We ran DFT-r2SCAN on Ag1 Ba2 Ge4 Mg3 (space group P$\bar{4}$m2, #115) and found that its plasma frequency is 3.97 eV, its rms Fermi velocity ⟨v_F²⟩^(1/2) is 5.99 ×10⁵ m/s, its ρλ is 20.3 ×10⁻¹⁶ Ω m², its ħω_p,min is 2.26 eV, its max. plasma freq. is 4.60 eV and its ρ$_{0λ}$ along the best axis is 15.6 ×10⁻¹⁶ Ω m².